{"formula": "layered perovskite K2MnF4(110)", "case": "outermost layer half a plane of F, subsurface K2MnF2, from the bulk band edges", "xc": "r2SCAN+U", "E_vac − E_CBM [eV]": 1.45}
{"formula": "tetragonal HgBeSe2(101)", "sg": "I-42d", "case": "outermost layer half a plane of Se, subsurface Hg, from the bulk band edges", "xc": "HSE06", "E_vac − E_CBM [eV]": 4.54}
{"formula": "marcasite-type RuSb2(001)", "sg": "Pnnm", "case": "outermost layer RuSb2, subsurface RuSb2, from the bulk band edges", "xc": "r2SCAN", "E_vac − E_CBM [eV]": 4.27}
{"formula": "trigonal GdH3(10-10)", "sg": "P-3c1", "case": "outermost layer GdH3, subsurface H, from the bulk band edges", "xc": "HSE06", "E_vac − E_CBM [eV]": 2.32}
{"formula": "sulvanite Cu3NbS4(100)", "sg": "P-43m", "case": "outermost layer half a plane of Cu, subsurface 2 S, from the bulk band edges", "xc": "r2SCAN", "E_vac − E_CBM [eV]": 2.96}
{"formula": "orthorhombic Cu2MgSiSe4(110)", "sg": "Pmn2_1", "case": "outermost layer MgSe, subsurface CuSe, from the bulk band edges", "xc": "r2SCAN", "E_vac − E_CBM [eV]": 3.64}
{"formula": "Ir3Si7", "sg": "Im-3m", "case": "(211) surface, ending in 4 Si over 2 Si, from the bulk band edges", "xc": "r2SCAN", "E_vac − E_CBM [eV]": 4.50}
{"formula": "monoclinic Ga4TiO8(71-1)", "sg": "C2/m", "case": "outermost layer Ga4TiO8, subsurface Ga4TiO8, from the bulk band edges", "xc": "HSE06", "E_vac − E_CBM [eV]": 4.45}
{"formula": "MgB2S4O16", "sg": "C2/c", "case": "(20-1) surface, ending in 2 O over O, from the bulk band edges", "xc": "HSE06", "E_vac − E_CBM [eV]": 2.48}
{"formula": "tetragonal Sr3In2O6(103)", "sg": "I4/mmm", "case": "outermost layer Sr, subsurface 2 O, from the bulk band edges", "xc": "r2SCAN", "E_vac − E_CBM [eV]": 1.96}
{"formula": "tetragonal AgIn2AsS2(100)", "sg": "I-4m2", "case": "outermost layer AgIn2AsS2, subsurface AgIn2AsS2, from the bulk band edges", "xc": "r2SCAN+rVV10", "E_vac − E_CBM [eV]": 5.14}
{"formula": "ZnAl2O4 spinel", "sg": "Fd-3m", "case": "(110) surface, ending in half a plane of Al over O, from the bulk band edges", "xc": "HSE06", "E_vac − E_CBM [eV]": 1.41}
{"formula": "monoclinic InTa3O9(10-2)", "sg": "P2_1/m", "case": "outermost layer 2 O, subsurface 2 O and O, from the bulk band edges", "xc": "r2SCAN", "E_vac − E_CBM [eV]": 4.37}
{"formula": "monoclinic TiO(SO4)", "sg": "C2/c", "case": "(001)-oriented surface, outermost layer O, subsurface 3 O, from the bulk band edges", "xc": "HSE06", "E_vac − E_CBM [eV]": 6.23}
{"formula": "CuGaTeSe", "sg": "Cc", "case": "(110) surface, ending in Cu over Te, from the bulk band edges", "xc": "HSE06", "E_vac − E_CBM [eV]": 3.79}
{"formula": "cubic perovskite CaTiO3(100)", "case": "outermost layer CaO, subsurface TiO2, from the bulk band edges", "xc": "r2SCAN", "E_vac − E_CBM [eV]": 2.31}